Simulation summary

a study of an altermagnet's splitting in HSE06 (with r2SCAN's k-mesh correction) predicts that Mn2Fe3F15 (C2/c) (remark: from a coarse k-mesh) has a HSE06-calculated average altermagnetic (AM) splitting of opposite-spin bands of 0.054 eV.
a test of r2SCAN's magnetic order (no splitting calculated) gives triclinic Ca₂MnNbO₆ (P1) (remark: not an altermagnet) a HSE06-calculated average altermagnetic (AM) splitting of opposite-spin bands of 0.000 eV.